Computed values

When a bilayer with MoTeSe on top of WSSe is calculated with r2SCAN+rVV10, the binding energy is 17.61 meV/Å², the spacing is 3.534 Å and the interface dipole is 0.063 eV.

We ran r2SCAN+rVV10 on MoTeS on HfS2 and found that its binding energy is 15.60 meV/Å², its spacing is 3.331 Å and its interface dipole is 0.006 eV.

We ran r2SCAN+rVV10 on a bilayer with phosphorene on top of PtSeTe and found that its binding energy is 18.18 meV/Å², its spacing is 3.579 Å and its interface dipole is 0.133 eV.

When a bilayer with MoS2 on top of ZrS2 is calculated with r2SCAN+rVV10, the binding energy is 15.64 meV/Å², the spacing is 3.32 Å and the interface dipole is -0.026 eV.

We ran r2SCAN+rVV10 on a bilayer with In2Se3-up on top of BiI3 and found that its binding energy is 10.63 meV/Å², its spacing is 3.594 Å and its interface dipole is 0.091 eV.

We ran r2SCAN+rVV10 on GaS on ZrNI and found that its binding energy is 13.78 meV/Å², its spacing is 3.668 Å and its interface dipole is 0.019 eV.

We ran r2SCAN+rVV10 on a bilayer with GaGeTe on top of MoSi2N4 and found that its binding energy is 16.58 meV/Å², its spacing is 3.611 Å and its interface dipole is 0.04 eV.

We ran r2SCAN+rVV10 on a bilayer with InSe on top of MoS2 and found that its binding energy is 14.26 meV/Å², its spacing is 3.489 Å and its interface dipole is -0.008 eV.

When a bilayer with BiITe on top of SnSe2 is calculated with r2SCAN+rVV10, the binding energy is 12.19 meV/Å², the spacing is 3.571 Å and the interface dipole is -0.082 eV.

We ran r2SCAN+rVV10 on a bilayer with GaTe on top of HfNCl and found that its binding energy is 11.85 meV/Å², its spacing is 3.643 Å and its interface dipole is 0.091 eV.

We ran r2SCAN+rVV10 on a bilayer with MoxW1−xS2 (x = 0.5) on top of HfS2 and found that its binding energy is 15.86 meV/Å², its spacing is 3.374 Å and its interface dipole is -0.029 eV.

When a bilayer with PtSeTe on top of MoTeS is calculated with r2SCAN+rVV10 (remark: unreliable, as it has next to no gap), the binding energy is 16.68 meV/Å², the spacing is 3.521 Å and the interface dipole is -0.254 eV.

When a bilayer with HfS2 on top of PbFI is calculated with r2SCAN+rVV10, the binding energy is 11.42 meV/Å², the spacing is 3.532 Å and the interface dipole is 0.078 eV.

We ran r2SCAN+rVV10 on a bilayer with WTeSe on top of MoSe2 and found that its binding energy is 17.43 meV/Å², its spacing is 3.526 Å and its interface dipole is -0.021 eV.

When ZrSe2 on Mo0.75W0.25Se2 is calculated with r2SCAN+rVV10, the binding energy is 15.77 meV/Å², the spacing is 3.456 Å and the interface dipole is 0.066 eV.

When a bilayer with HfS2 on top of ZrS2 is calculated with r2SCAN+rVV10, the binding energy is 13.67 meV/Å², the spacing is 3.305 Å and the interface dipole is -0.023 eV.